First-principles data

F at the asymmetric 70° grain boundary (10 -6 -4 1)/(8 -6 -2 -9) in hcp Ru, lowest arrangement found, 7.94 solute atoms per nm² by RPBE (remark: not checked against measurements; the solute changed the boundary's structure; a lower structure may exist) => segregation energy from its most stable site in bulk Ru, mean per solute atom (negative if bound) -3.53 eV